First-principles data

Calculations on a neutral Ga-on-As antisite defect (Ga_As) (next to 1 Al and 3 Ga) in Ga2AlAs3 (P3m1) (54-atom host supercell) with GGA-PBE yield a calculated energy separation between the highest filled and lowest empty states of 0.000 eV.
With PW91, we obtain for a Si-for-Sb substitution (Si_Sb) in a sheet of BiSbSeTe2 (on 1 of 4 sublattice sites) (remark: doubtful: the moment doesn't fit the electron count, so bands are partly filled on this k-mesh) a calculated energy separation between the highest filled and lowest empty states of 0.000 eV.
Calculations on a Ge-for-N substitution (Ge_N) (site 6 of 6) in GaAlN2 (P3m1) (on 1 of 24 sublattice sites) with r2SCAN+rVV10 yield a calculated energy separation between the highest filled and lowest empty states of 0.000 eV.
With PBE+D4, we obtain for Cd2Hg2Se3Te (Pm) a calculated energy separation between the highest filled and lowest empty states of 0.000 eV.
With HSE03, we obtain for CuH2AsO4 (Pna21) a calculated energy separation between the highest filled and lowest empty states of 1.552 eV.
Calculations on Ti2Sn2S7Se (P3m1) with GGA-PBE yield a calculated energy separation between the highest filled and lowest empty states of 0.000 eV.
Calculations on a Sr-for-Cs substitution (Sr_Cs) in cesium hexabromoselenate(IV) (Cs2SeBr6) (Fm-3m) (on 1 of 8 sublattice sites) with GGA-PBEsol yield a calculated energy separation between the highest filled and lowest empty states of 0.000 eV.
With LDA, we obtain for Si (C2/m) a calculated energy separation between the highest filled and lowest empty states of 0.196 eV.
Calculations on a P-for-S substitution (P_S) in lead disulfide (PbS2) (I4/mcm) (on 1 of 16 sublattice sites) with GGA-PBEsol yield a calculated energy separation between the highest filled and lowest empty states of 0.000 eV.
Calculations on Hf substituting for As (next to 3 Se and 3 Te) in As3SbSe3Te3 (P1) (1 in 9) with revPBE yield a calculated energy separation between the highest filled and lowest empty states of 0.000 eV.
With GGA-PBEsol, we obtain for Sc7AlN8 (C2/m) a calculated energy separation between the highest filled and lowest empty states of 0.000 eV.
Calculations on Ga3Al5As4Sb4 (P3m1) with PBEsol+D3(BJ) yield a calculated energy separation between the highest filled and lowest empty states of 0.000 eV.
With LDA, we obtain for In3P2As (Cm) a calculated energy separation between the highest filled and lowest empty states of 0.045 eV.
With GGA-PBEsol, we obtain for GaBSb2 (P-4m2) a calculated energy separation between the highest filled and lowest empty states of 0.000 eV.
Calculations on W2Mo2S7Te (P3m1) with GGA-PBEsol yield a calculated energy separation between the highest filled and lowest empty states of 0.054 eV.
Calculations on a N-for-O substitution (N_O) (3-fold site) in M'-yttrium orthotantalate (P2/c) (doped with 6.25% nitrogen) with PBE0 yield a calculated energy separation between the highest filled and lowest empty states of 3.101 eV, a cell spin magnetic moment of 1 Bohr magnetons and a max. atomic spin moment ms of 0.597 Bohr magnetons.